Computed values

crystal & symmetry & functional & remark & energy of mixing from InS and InTe in the Pnnm structure [meV/atom] \\
\hline
In$_{2}$TeS & Pmn2$_{1}$ & GGA-PBEsol & doubtful: the cell and its end members may not have kept one structure & 45.43 \\